Computed values

[SCAN+rVV10] BaSr2AlO4F in I4/mcm, Cd substituting for Sr, 1 in 8: calculated widest DOS gap near the Fermi level EF = 3.602 eV, calculated HOMO-LUMO gap = 3.602 eV